{"compound": "N_Si–H complex near the Si(001)/Si3N4 interface", "system": "in the silicon, 4.3 Å away from interface 1", "method": "HSE06", "remark": "one site in one model; the passivant doesn't stay bonded at the defect; not checked against measurements", "binding energy (positive if bound) relative to interstitial H 8.5 Å into the Si (Fermi level at mid-gap of Si) [eV]": 1.46, "binding energy (positive if bound) relative to interstitial H 8.5 Å into the Si (Fermi level at the CBM of Si) [eV]": 1.82}